| formula | space group | theory | result |
|---|---|---|---|
| ZnHg₂SeTe₂ | P3m1, no. 156 | DFT (r2SCAN) | mean atomic volume 31.2 Å³ per atom |
| Pb4GeTe5 | Immm | DFT (LDA) | theoretical bandgap energy 0.54 eV |